DFT results

Q: What does DD-RSH-CAM give for Crᵢ in ordered GeSe₀.₂₅S₀.₇₅ (P1̄) (an ordered alloy) (remark: this charge state isn't settled)?
A: The distance from the Cr atom to its nearest neighbour, S (charge +2) is 2.38 Å, the distance from the Cr atom to its nearest neighbour, S (charge +1) is 2.33 Å, the distance from the Cr atom to its nearest neighbour, S (charge 0) is 2.31 Å and the distance from the Cr atom to its nearest neighbour, S (charge -1) is 2.31 Å.

Task: estimate the DFT-r2SCAN result for Cr on Zn's site in zinc-blende ZnS (F-43m).
Answer: distance from the Cr atom to its nearest neighbour, S (charge +2) 2.24 Å, displacement of the Cr atom from the lattice site (charge +2) 0.05 Å, distance from the Cr atom to its nearest neighbour, S (charge 0) 2.36 Å and displacement of the Cr atom from the lattice site (charge 0) 0.01 Å